Q: What does PW91 give for a 2D sheet of tungsten disulphide (WS2)?
A: The ionization energy is 5.77 eV.

Q: What does PBE0@PBE give for a sheet of Bi2Ga2SeTe2S3 (remark: doubtful)?
A: The ionization energy is 6.08 eV.